Q: What does GFN1-xTB (tight binding) give for NbMoS4 (Pm) (remark: doubtful: the cell and its end members may not have kept one structure)?
A: The mixing enthalpy with respect to R3m MoS2 and R3m NbS2 is -77.99 meV per atom.